Simulation summary

Crystal & Space group & Method & Atomic volume [A^3/atom] \\
\hline
Ti3Nb3C4 & P-3m1 & r2SCAN & 12.8 \\